| Compound | Symmetry | Method | Remark | Highest phonon wavenumber at q = 0 (without LO–TO splitting) [1/cm] |
|---|---|---|---|---|
| Cu3CrS4 | P-43m | r²SCAN | without LO-TO splitting | 428 |
| antifluorite lithium selenide | No. 225 | r²SCAN | without LO-TO splitting | 350 |
| Ba3AlF9 | No. 62 | r²SCAN | without LO-TO splitting | 660 |
| strontium hydride chloride | No. 129 | r²SCAN | without LO-TO splitting | 969 |